Simulation summary

Calculations on an O atom (neighbours Ga at 1.83 Å (which has 4 O), Ga at 1.89 Å (4 O), In at 2.16 Å (6 O)) in InGaZnO4 with an amorphous structure (quenched structure 5, no defects, broadening of 1 eV, energy axis shifted so the ZnO peak matches experiment) with LAK with a full core hole on r2SCAN geometries (remark: not checked against measurements; a learned potential made the glass) yield an O K-edge XAS peak cross-section (1st of 3 peaks) of 0.98 Mb, an oxygen K-edge photoabsorption cross section at peak 2 of 3 of 0.96 Mb and a maximum cross-section of the 3rd of 3 peaks in the O K-edge absorption spectrum of 0.81 Mb.